First-principles data

compound	method	result
oxygen diffusion via O–Si⁴⁺–O in amorphous SiO2 strained by -2.1% (model B, around site 50, Si–O–Si bond angles of 129° and 134°)	HSE06 (VASP, on a learned potential's structure)	formation energy with the atom's chemical potential taken in crystalline Si 4.31 eV; hopping barrier 2.20 eV
P migrating along the Si³⁺–O–Si³⁺ bridge at the Si(001)/SiO2 interface (model B, site 6, ∠Si–O–Si = 137°)	HSE06	formation energy with the atom's chemical potential taken in crystalline Si 3.95 eV; final-state energy relative to the initial state of the hop 0.285 eV; hopping barrier 0.285 eV
C hopping along NH(for O)-Si⁴⁺-O at a Si(110)/SiO2 interface, model A (around 19: Si-O-Si 139° and 147°) at -2.0% strain	HSE06 (VASP, on relaxed structures, arrangements: 3)	formation energy with the atom's chemical potential taken in crystalline Si 3.37 eV; final-state energy relative to the initial state of the hop 0.751 eV
C migrating along the Si⁰–Si³⁺–O path at the Si(110)/SiO2 interface (model A, entry 8, Si–Si distance 2.34 Å, Si–O–Si angle 134°) under -5.0% strain	HSE06	formation energy with the atom's chemical potential taken in crystalline Si 0.453 eV; final-state energy relative to the initial state of the hop 3.70 eV
Pb hopping along Si⁰-Sn(for Si²⁺)-O at a rough Si(001)/SiO2 interface (entry 7: Si-Si 2.40 Å, Si-O-Si 132°)	r2SCAN (CP2K, relaxed)	formation energy with the atom's chemical potential taken in crystalline Si 0.885 eV; final-state energy relative to the initial state of the hop -1.46 eV
Si hopping along Si¹⁺-O-Si³⁺ at a Si(110)/SiO2 interface, model C (across 29: Si-O-Si 144°)	PET-MAD (a learned potential)	formation energy with the atom's chemical potential taken in crystalline Si 2.88 eV; final-state energy relative to the initial state of the hop 0.859 eV
Sb jump along Si(0)-Si(+1)-O (entry 40, Si-Si distance 2.33 Å, Si-O-Si angle 140°) in model A of the Si(111)-SiO2 interface	PET-MAD (a learned potential)	formation energy with the atom's chemical potential taken in crystalline Si 3.04 eV; final-state energy relative to the initial state of the hop -0.500 eV
Ga hopping along Si⁰-Si¹⁺-O at a Si(110)/SiO2 interface, model A (entry 60: Si-Si 2.45 Å, Si-O-Si 150°)	HSE06	formation energy with the atom's chemical potential taken in crystalline Si 2.28 eV; hopping barrier 0.174 eV
Cs jump along Al–O–Si(IV) (substitutional Al at one Si(IV) site) in amorphous SiO2 model A (across 1: Si–O–Si = 119°)	PET-MAD (a learned potential)	formation energy with the atom's chemical potential taken in crystalline Si -10.3 eV; final-state energy relative to the initial state of the hop -0.136 eV
Be hopping along Si¹⁺-O-Si⁴⁺ at a Si(110)/SiO2 interface, model C (across 10: Si-O-Si 135°) at +3.0% strain	PET-MAD (a learned potential)	formation energy with the atom's chemical potential taken in crystalline Si -0.359 eV; hopping barrier 1.21 eV
C jump along S–Si⁴⁺–O (S on the O site) in Si(110)/SiO2 interface model A strained by -2.0% (around 20, Si–O–Si bond angles of 139° and 135°)	PET-MAD (a learned potential)	formation energy with the atom's chemical potential taken in crystalline Si 3.50 eV; final-state energy relative to the initial state of the hop 0.812 eV
O jump along Si³⁺–(GeH2)_O–Si⁴⁺ at the SiO2/Si(111) interface (model A, across, no. 22, θ(Si–O–Si) = 141°, strain ε = +2.0%)	r2SCAN (VASP, on a learned potential's structure, mesh: 2)	formation energy with the atom's chemical potential taken in crystalline Si -0.382 eV; final-state energy relative to the initial state of the hop -0.193 eV